Simulation summary

SnFe3Ge2 in P6/mmm, -1% strain applied along the [11-20] axis
functional: SevenNet-l3i5 (machine-learned potential)
ΔE vs. the undeformed cell: 0.656 meV per atom
axial stress under uniaxial loading (tensile positive): -1.415 GPa

HfZrN2O in I4mm, +1.5% strain applied along the [110] axis
functional: MACE-MPA-0 (machine-learned potential)
ΔE vs. the undeformed cell: 2.398 meV per atom
axial stress under uniaxial loading (tensile positive): 2.881 GPa

BaSrCa2O2Te2 in P3m1, under biaxial strain of +1.2% in the (0001) plane
functional: r2SCAN+D4
ΔE vs. the undeformed cell: 1.421 meV per atom
average in-plane stress (tensile positive): 0.634 GPa

K2HfH6 in P-62m, under biaxial strain of +1.5% in the (0001) plane
functional: TM
ΔE vs. the undeformed cell: 1.371 meV per atom
average in-plane stress (tensile positive): 1.317 GPa